crystal, symmetry, functional, result, experimental value
NbBr₅, "P-1, #2", r²SCAN+rVV10, density 4.45 g/cm³; energy above competing phases -106 meV/atom; cohesive energy 3.37 eV/atom, NbBr5 (phase not stated): density = 4.36 g/cm³
RbFeS2, C2/c, r²SCANh, band gap by r2SCANh 2.24 eV; excess of the least direct gap over the band gap by r2SCANh 0.20 eV, -